DFT results

formula	case	theory	remark	integrated IR absorption intensity per cell, summed over both in-plane polarisations [km/mol]
Si (001) (2×1 phase, H-capped elsewhere)	band of the Ge-H stretch of GeH bonded to Ge and two Si (one mode per cell) at the reacting site after the step H2O(g) → OH* + H* (at the two atoms of one dimer (bare Ge and bare Ge)), 2.4 nm² surface cell	DFT-PBEsol	not checked against measurements; the product may have lower forms; rough, from few k-points	44
low-cristobalite SiO₂(101) (NH₂ coverage: 4.9 nm⁻²)	band of the Si-N stretch of NH bonded to Hf and Si (mixed with the motion of the slab's own bonds; one mode per cell) at the reacting site after the step N-H* + HfCl4 → N-HfCl3* + HCl, 1.6 nm² surface cell	DFT-PBEsol	not checked against measurements; one of several forms of this termination; the product may have lower forms; rough, from few k-points	220